r²SCAN+rVV10 run on KMgF₃(110) (Pm3̄m)/BiFeO₃(112̄0) (R3c) junction finished: ideal work of separation (W_sep) = 1.85 J/m², d_min (film–substrate) = 2.00 Å, interfacial dipole energy = -0.333 eV
r²SCAN+rVV10 run on CuAlO₂(101̄0) (P6₃/mmc)/Ba₂CaWO₆(001) (I4/m) junction finished: ideal work of separation (W_sep) = 1.18 J/m², d_min (film–substrate) = 1.95 Å, interfacial dipole energy = 1.60 eV
r²SCAN+rVV10 run on LiC(101) (Immm)/BaTiO₃(112̄0) (R3m) junction finished: ideal work of separation (W_sep) = 1.05 J/m², d_min (film–substrate) = 1.86 Å, interfacial dipole energy = -0.696 eV
r²SCAN+rVV10 run on PdS(101) (P4₂/m)/SnO₂(100) (P4₂/mnm) junction finished: ideal work of separation (W_sep) = 0.826 J/m², d_min (film–substrate) = 2.07 Å, interfacial dipole energy = -0.961 eV
r²SCAN+rVV10 run on Fm-3m Ir(100) on Fm-3m CaS(100) (remark: this method failed a lab check: work of separation) finished: ideal work of separation (W_sep) = 1.58 J/m²
r²SCAN+rVV10 run on RbTmS₂(101̄4) (R3̄m)/CaPdF₆(011̄2) (R3̄) junction finished: ideal work of separation (W_sep) = 1.49 J/m², d_min (film–substrate) = 2.05 Å, interfacial dipole energy = -1.78 eV
r²SCAN+rVV10 run on MgGeP₂(001) (I4̄2d)/Sb₂S₃(100) (Pnma) junction finished: ideal work of separation (W_sep) = 0.743 J/m², d_min (film–substrate) = 2.12 Å, interfacial dipole energy = 0.351 eV
r²SCAN+rVV10 run on Fd-3m LiGa(110) on Fddd TiSi2(010), fit 3 finished: ideal work of separation (W_sep) = 1.69 J/m², d_min (film–substrate) = 2.38 Å, contact potential difference = -0.662 eV
r²SCAN+rVV10 run on FePd(100) (P4/mmm)/LaTaO₄(001) (P2₁/c) junction (remark: this method failed a lab check: work of separation) finished: ideal work of separation (W_sep) = 1.25 J/m²
r²SCAN+rVV10 run on RbHoS₂(0001) (R3̄m)/InP(111)A (F4̄3m) junction, coincidence cell 3 finished: ideal work of separation (W_sep) = 0.326 J/m², d_min (film–substrate) = 3.44 Å, interfacial dipole energy = -1.59 eV
r²SCAN+rVV10 run on Rh(001)/GeO₂(100) (rutile type) (remark: this method failed a lab check: a work of adhesion's change between two substrates) finished: separation work = 1.33 J/m², metal–substrate work of adhesion Wa (not exceeding 2σ_metal) = 1.33 J/m², wetting angle θ = 125 degrees
r²SCAN+rVV10 run on In(101) (I4/mmm)/LaMg(100) (Pm3̄m) junction finished: ideal work of separation (W_sep) = 1.94 J/m², d_min (film–substrate) = 3.27 Å, contact potential difference = 1.46 eV
r²SCAN+rVV10 run on Pd(100) (Fm3̄m)/Ba₄As₂O(001) (I4/mmm) junction (remark: this method failed a lab check: work of separation) finished: ideal work of separation (W_sep) = 1.86 J/m²
r²SCAN+rVV10 run on Ti(0001) (P6₃/mmc)/Ag₃AsS₄(010) (Pmn2₁) junction (remark: this method failed a lab check: work of separation) finished: ideal work of separation (W_sep) = 3.65 J/m²
r²SCAN+rVV10 run on Pt(111) (Fm3̄m)/Ti₂O₃(0001) (R3̄c) junction finished: ideal work of separation (W_sep) = 3.27 J/m², d_min (film–substrate) = 2.30 Å
r²SCAN+rVV10 run on Ba₃In₂O₆(001) (I4/mmm)/GaAs(100) (F4̄3m) junction finished: ideal work of separation (W_sep) = 0.970 J/m², d_min (film–substrate) = 1.94 Å, interfacial dipole energy = -2.35 eV
r²SCAN+rVV10 run on VN(100) (Fm3̄m)/Cu₃Al(001) (Pmmn) junction finished: ideal work of separation (W_sep) = 1.53 J/m², d_min (film–substrate) = 2.00 Å, contact potential difference = -1.09 eV
r²SCAN+rVV10 run on Fm-3m YP(100) on F-43m BAs(110) (remark: this method failed a lab check: work of separation) finished: ideal work of separation (W_sep) = 0.556 J/m²
r²SCAN+rVV10 run on NbC(100) (Fm3̄m)/TaMoN(001) (P4/nmm) junction finished: ideal work of separation (W_sep) = 3.47 J/m², d_min (film–substrate) = 2.27 Å, contact potential difference = 0.997 eV
r²SCAN+rVV10 run on MnPd(001) (P4/mmm)/Ba₂SnO₄(001) (I4/mmm) junction (remark: this method failed a lab check: work of separation) finished: ideal work of separation (W_sep) = 0.668 J/m²
r²SCAN+rVV10 run on R-3m NaHF2(01-12) on Pca21 ZrO2(100) finished: ideal work of separation (W_sep) = 0.717 J/m², d_min (film–substrate) = 2.21 Å, interfacial dipole energy = -2.59 eV
r²SCAN+rVV10 run on Mo(111) (Im3̄m)/W(111) (Im3̄m) junction, coincidence cell 3 finished: ideal work of separation (W_sep) = 7.84 J/m², d_min (film–substrate) = 2.72 Å, contact potential difference = -0.264 eV
r²SCAN+rVV10 run on Pm-3m Rb3AuO(110) on Fm-3m Rb2O(110) finished: ideal work of separation (W_sep) = 0.452 J/m², d_min (film–substrate) = 2.54 Å, interfacial dipole energy = -1.15 eV
r²SCAN+rVV10 run on BaO(100) (Fm3̄m)/ZnS(110) (F4̄3m) junction, coincidence cell 2 finished: ideal work of separation (W_sep) = 0.579 J/m², d_min (film–substrate) = 1.91 Å, interfacial dipole energy = -1.99 eV